Calculated properties

When Cu diffusion along the Σ7 (21-30)[0001] symmetric tilt grain boundary in hcp Ru is calculated with r2SCAN (remark: this method missed its lab check; may depend on the cell's width), the Cu–V pair migration energy along [0001] (Ru sites) is 1.92 eV and the Cu interstitial(cy) migration barrier along [4-510] is 3.50 eV.